Calculated properties

1. cubic BiCu6O8 (Fm-3m), neutral Bi_i, 30-atom cell, μi = μi(pure element): BLYP (remark: doubtful: it includes the strain energy of another functional's geometry) formation energy 2.1 eV
2. Ga2Al2AsSb3 (P-4m2): DFT (r2SCAN) lattice constant a 4.276 Å, lattice constant c 12.07 Å
3. ScAgP2Se6 (P-31c), sheet, 3 layers: r²SCAN+D3(BJ)-ATM cleavage energy 0.2 J/m²
4. RuTlTeO6 (P312), (11-20) surface, 7.9 Å film: HISS (remark: doubtful) electron affinity 6.5 eV